Calculated properties

compound & symmetry & theory & result \\
\hline
HfPdZnAl & F-43m, #216 & DFT (r2SCAN) & CIELAB lightness L* 73; CIE a* 6; CIELAB b* (+ yellow, − blue) 8; metric chroma C*_ab 10 \\
NbRh6Pt2 & C2/m & DFT (r2SCAN) & free-carrier plasma frequency 4.29 eV; v_F,rms 3.19 ×10⁵ m/s; ρλ 9.51 ×10⁻¹⁶ Ω m²; minimum plasma energy ħω_p 4.09 eV; largest principal value of ω_p 4.40 eV; ρλ product along the best axis 8.94 ×10⁻¹⁶ Ω m² \\